Calculated properties

compound & case & functional & remark & result \\
\hline
a-HfO$_2$ with a surface OH coverage of 6.7 per nm² & reaction O-[C3H9Si]* + GaMe3 → O-GaMe2* + [C3H9Si]Me (GaMe3 = trimethylgallium) at a full inhibitor layer of (dimethylamino)trimethylsilane (bound by SiMe3(NMe2) + H* → SiC3H9* + C2H7N; 2.5 per nm²), less one molecule per cell,, surface cell area 1.19 nm² & rev-vdW-DF2//r2SCAN+rVV10 & not checked against measurements; one patch of a glass that a learned potential made & transition-state energy referenced to the reactants at infinite separation 1.40 eV; activation energy from the adsorbed state 2.23 eV; ΔE$_{rxn}$ (separated reactants → adsorbed products) -0.16 eV; reaction energy to the fully separated products, referenced to the separated reactants 0.24 eV \\
amorphous SiO2 with 4.1 OH per nm² & reaction O-H* + Ru(acac)3 → O-Ru(acac)2* + Hacac (Ru(acac)3 = tris(acetylacetonato)ruthenium) at a full inhibitor layer of (dimethylamino)trimethylsilane (bound by SiMe3(NMe2) + H* → SiC3H9* + C2H7N; 2.8 per nm²), less one molecule per cell,, 1.45 nm² cell, gas at 10 Pa & transition-state theory on rev-vdW-DF2//r2SCAN+rVV10 & not checked against measurements; crowded by its periodic images; from a constrained structure, not a true saddle; one patch of a glass that a learned potential made; the slab has a lower form; the top may be a constrained point on the way into the layer; with estimated vibrations & common logarithm of the forward reaction rate coefficient (per second, from the adsorbed state) at 250 °C -7.7 \\